| formula | space group | case | method | remark | result |
|---|---|---|---|---|---|
| low-density amorphous structure of InGaZnO₄ at 5.24 grams per cubic centimetre | - | In atom (bonded to 6 O; 3.42 Å from the defect) at interstitial H (charge -1; as H on metal; nearest metals Ga at 1.6 Å, In at 2.7 Å, Ga at 2.7 Å, Ga at 2.9 Å and Zn at 2.9 Å) | HSE06 on r2SCAN geometries | such values missed their lab check, which had only other elements; a learned potential made the glass; usually not the lowest form at this charge; the sign means little, as η is near 1 | quadrupole coupling C_Q of ¹¹⁵In 260 MHz |
| Ru(0001) with 1.0×10¹⁴ cm⁻² F adsorbed on the terrace | - | etch step *RuF3 + *F → RuF4(g) (the Ru is an adatom, and takes F from the terrace), periodic surface cell, 1.01 nm² in area | RPBE//r2SCAN+rVV10 | not checked against measurements; a higher saddle may lie on the way; the open-shell product is less sure | overall barrier (largest rise from any state to a later one, desorption included) 2.93 eV |
| ferroelectric orthorhombic hafnium oxide | - | titanium dopant on a hafnium site, each chemical potential set to the energy per atom of the pure element | rev-vdW-DF2 with HSE06 band edges | not checked against measurements | formation energy with Fermi level in mid gap 1.73 eV; most stable charge with Fermi level in mid gap 0.00 e |
| wurtzite gallium nitride | #186 | iron dopant on a gallium site, neutral charge state, spin moment 5 μ_B, orientationally averaged | PBEsol (partly with r2SCAN force constants) + T-matrix and Boltzmann transport | the same calculation in r2SCAN missed its lab check; leaves out scattering by the defect's spin or reorientation | lattice thermal conductivity at 300 K (1e17 defects/cm³) 224 W/(m K); lattice thermal conductivity at 300 K (1e18 defects/cm³) 224 W/(m K); lattice thermal conductivity at 300 K (1e19 defects/cm³) 221 W/(m K); lattice thermal conductivity at 300 K (1e20 defects/cm³) 199 W/(m K); lattice thermal conductivity at 300 K (1e21 defects/cm³) 118 W/(m K) |
| the reaction CHOH* → HCO* + H* on Al-terminated θ-CuAl2(001) | - | - | harmonic transition-state theory on r2SCAN+rVV10//rev-vdW-DF2 | the same calculation in rev-vdW-DF2 missed its lab check on barriers | log10 of the forward rate constant in s⁻¹ (200 °C) 5.9; log10 of the forward rate constant in s⁻¹ (300 °C) 7.1; log10 of the forward rate constant in s⁻¹ (400 °C) 8.0; log10 of the backward rate constant in s⁻¹ (300 °C, per site at unit coverages) 3.7 |
| surface reaction SiH₄_ads → SiH₃_ads + H_ads on Mo(110) with 10.7 × 10¹⁴ cm⁻² of preadsorbed F | - | slab area 1.12 × 10⁻¹⁴ cm² per cell | optB88-vdW//rev-vdW-DF2 | the same calculation in rev-vdW-DF2 missed its lab check on clean surfaces' barriers; the layer rearranges into a higher form than its reference, and a lower one may exist; an adsorbed state may be short-lived; it may split as it lands; the layer has a lower arrangement that the search missed; the top lies below the separated reactants or products | activation barrier from the adsorbed reactant -0.08 eV |
| aqueous equilibrium [SnCl3]⁻ + Cl⁻ ⇌ [SnCl4]²⁻ | - | - | PBE0-D3(BJ)/SMD//B3LYP-D4 with 12 explicit outer waters | the same calculation in ωB97M-V/SMD missed its lab check; the method's mean absolute error on like measurements is 2.2 log units; a species may have a lower form | log10 of the binding constant at 25 °C -2.7 |
| clean Si(001)-2×1, strained by −1.5% in its plane | - | reaction GeH4(g) → GeH3* + H* (dissociative adsorption) at the two atoms of one dimer (bare Si and bare Si), 2.29 nm² cell | transition-state theory on HSE06-D3(BJ)//r2SCAN+rVV10 | r2SCAN+rVV10 missed its lab check on barriers | log10 of the rate of crossing the barrier in s⁻¹ (from the gas at 1 Torr, per free site, 400 °C) 3.7; log10 of the rate of crossing the barrier in s⁻¹ (from the gas at 1 Torr, per free site, 600 °C) 3.6; log10 of the rate of crossing the barrier in s⁻¹ (from the gas at 1 Torr, per free site, 800 °C) 3.5; log10 of the rate of crossing the barrier in s⁻¹ (from the gas at 1 Torr, per free site, 1000 °C) 3.5; log10 of the rate constant of crossing the barrier in s⁻¹ (from the adsorbed state, 400 °C) 9.4; log10 of the rate constant of crossing the barrier in s⁻¹ (from the adsorbed state, 600 °C) 10.0 |
| reaction TiBr* → Ti* + Br* on Si-terminated TiSi(210) (axes b < c < a) | - | - | optB88-vdW//rev-vdW-DF2 | the same calculation in rev-vdW-DF2 missed its lab check | activation barrier from the adsorbed reactant 1.08 eV |
| bare Rh(111) slab | - | surface Rh atom (bonded to 9 Rh, and to C of the adsorbate; 0.1 Å above the adsorbate-free surface's top heavy atom) beside reacted MgCp2 (split into C5H5Mg (on Rh) and C5H5 (on Rh)), θ = 1.01 nm⁻² | r2SCAN+rVV10 | other products may be lower | shortest bond length Rh-Rh 2.64 Å; longest bond length Rh-Rh 2.72 Å; bond length Rh-C (to the adsorbate) 2.10 Å |
| polar orthorhombic (Pca21) ZrO2 with Sc on 6.25% of the cation sites and Nb on 6.25% of the cation sites | - | stress-free, one quasi-random Zr28Sc2Nb2O64 cell | r2SCAN+rVV10 | - | density 5.946 g/cm³; effective polar phonon frequency 305 cm-1 |
| gaseous SiF2(OH) | - | name: difluoro(hydroxo)silicon | CCSD(T)//ωB97X-D3(BJ) | not checked against measurements | vertical ionization energy 9.73 eV; adiabatic ionization energy 8.20 eV; vertical electron affinity 1.27 eV; adiabatic electron affinity 2.03 eV; anion vertical detachment energy 2.97 eV |